Calculated properties

[GGA-PBEsol] SrMgIn2 (No. 225): lowest optical phonon at the zone centre (negative if imaginary) = 76.20 cm⁻¹
[GGA-PBEsol] ZrTi2Ru (No. 123): lowest optical phonon at the zone centre (negative if imaginary) = 141.5 cm⁻¹, resistivity from phonons at 300 K (in the basal plane) = 19.43 μΩ cm, resistivity from phonons at 300 K (along c) = 33.89 μΩ cm, electron-phonon coupling constant λ = 0.436, electrons' mean free path at 300 K = 4.460 nm
[r²SCAN] CuZn2GaS4 (No. 82): lowest optical phonon at the zone centre (negative if imaginary) = 88.82 cm⁻¹
[SevenNet-l3i5+D3(BJ) (machine-learned potential)] RbLiCd3O4 (No. 8): lowest optical phonon at the zone centre (negative if imaginary) = 56.40 cm⁻¹
[PET-OMat-S (machine-learned potential)] Sc3NiCu2 (No. 65), +1.5% biaxial strain parallel to (001): lowest optical phonon at the zone centre (negative if imaginary) = 37.59 cm⁻¹
[GGA-PBEsol] SrLa2ZrO6 (No. 146): lowest optical phonon at the zone centre (negative if imaginary) = 113.8 cm⁻¹, mean electronic relative permittivity = 4.448, long-wavelength refractive index (mean over directions) = 2.109, birefringence (extraordinary less ordinary index) = -0.057
[r²SCAN] AuCd-type MoPt, ε_[001] = +0.5%, uniaxial: lowest optical phonon at the zone centre (negative if imaginary) = 94.67 cm⁻¹
[r²SCAN] Ba3FeBi2O9 (No. 164), pressure: 3 GPa: lowest optical phonon at the zone centre (negative if imaginary) = 81.36 cm⁻¹
[GGA-PBEsol] TlSbF6 (No. 166): lowest optical phonon at the zone centre (negative if imaginary) = -31.09 cm⁻¹, mean electronic relative permittivity = 2.463, long-wavelength refractive index (mean over directions) = 1.569, birefringence (extraordinary less ordinary index) = 0.026
[r2SCAN+D3(BJ)] Sb2S2Se (No. 166), pressure: 3 GPa: lowest optical phonon at the zone centre (negative if imaginary) = 60.35 cm⁻¹
[PET-OMat-S (machine-learned potential)] Al2SbAs (No. 123), under uniaxial strain of +2.4% in the [110] direction, other dimensions fixed: lowest optical phonon at the zone centre (negative if imaginary) = -99.60 cm⁻¹
[rVV10] Ge3S5Se (Cm), +2% biaxial strain in the (001) plane: lowest optical phonon at the zone centre (negative if imaginary) = 61.99 cm⁻¹
[GGA-PBEsol] Pb2SnGeP4 (I-4), on the lattice of Cd2SnGeP4: lowest optical phonon at the zone centre (negative if imaginary) = -92.44 cm⁻¹
[GGA-PBEsol] Li4ZrS4 (I-42m): lowest optical phonon at the zone centre (negative if imaginary) = 112.8 cm⁻¹
[HSE] YZr2N3 (No. 139), +1% biaxial strain parallel to (001): lowest optical phonon at the zone centre (negative if imaginary) = 179.5 cm⁻¹
[r²SCAN] TaMoVCrC2 (No. 99), ε_[110] = -2%, uniaxial: lowest optical phonon at the zone centre (negative if imaginary) = 141.7 cm⁻¹
[PET-MAD-S 1.6 (machine-learned potential)] CsRhTe2 (No. 166): lowest optical phonon at the zone centre (negative if imaginary) = 51.75 cm⁻¹
[GGA-PBEsol] CaMoO4 (P21/c): lowest optical phonon at the zone centre (negative if imaginary) = 12.41 cm⁻¹
[GGA-PBEsol] CsAgSeF6 (P312), on the lattice of CsKSeF6: lowest optical phonon at the zone centre (negative if imaginary) = -89.95 cm⁻¹, mean electronic relative permittivity = 2.337, long-wavelength refractive index (mean over directions) = 1.529, birefringence (extraordinary less ordinary index) = -0.125
[GGA-PBEsol] stannite Cu2CdSiTe4 (I-42m), +1.5% biaxial strain in the (001) plane: lowest optical phonon at the zone centre (negative if imaginary) = 41.69 cm⁻¹
[HSE] IrNiCu4 (P4/mmm): lowest optical phonon at the zone centre (negative if imaginary) = 73.15 cm⁻¹
[r²SCAN] NbCu2 (No. 139), at the lattice parameters of NbNi2: lowest optical phonon at the zone centre (negative if imaginary) = 206.2 cm⁻¹
[r²SCAN] Sr2Sc2O2S3 (No. 12): lowest optical phonon at the zone centre (negative if imaginary) = 92.53 cm⁻¹, mean electronic relative permittivity = 4.967, long-wavelength refractive index (mean over directions) = 2.229
[GGA-PBEsol] CaZn2SiAs (No. 107): lowest optical phonon at the zone centre (negative if imaginary) = 63.71 cm⁻¹
[HSE] Lu3CuO6 (No. 2), under uniaxial strain of +3% in the [100] direction, other dimensions fixed: lowest optical phonon at the zone centre (negative if imaginary) = 82.39 cm⁻¹
[r²SCAN] TiSe (No. 194), ε_[0001] = +0.5%, uniaxial: lowest optical phonon at the zone centre (negative if imaginary) = 169.4 cm⁻¹
[PET-MAD-S 1.6+D3(BJ) (machine-learned potential)] Na2LiAs (No. 194): lowest optical phonon at the zone centre (negative if imaginary) = 73.79 cm⁻¹, mean lattice thermal conductivity at 300 K = 3.536 W/(m K), lattice thermal conductivity across the c axis at 300 K = 3.747 W/(m K), lattice thermal conductivity along the c axis at 300 K = 3.114 W/(m K), mean lattice thermal conductivity at 300 K with a single isotope of each element = 3.568 W/(m K)
[PET-OMat-S (machine-learned potential)] SrPb2Bi (No. 123), -1.6% biaxial strain parallel to (110): lowest optical phonon at the zone centre (negative if imaginary) = 28.48 cm⁻¹
[GGA-PBEsol] orthorhombic CsPbBr3, under uniaxial strain of +2.4% in the [100] direction, other dimensions fixed: lowest optical phonon at the zone centre (negative if imaginary) = 17.53 cm⁻¹, mean electronic relative permittivity = 3.993, long-wavelength refractive index (mean over directions) = 1.998
[DFT-LDA] KCuC2 (P4/mmm): lowest optical phonon at the zone centre (negative if imaginary) = 60.13 cm⁻¹
[r²SCAN] YNbAl4 (No. 216): lowest optical phonon at the zone centre (negative if imaginary) = 138.6 cm⁻¹
[GGA-PBEsol] PbSe2 (No. 140), pressure: 1 GPa: lowest optical phonon at the zone centre (negative if imaginary) = -48.54 cm⁻¹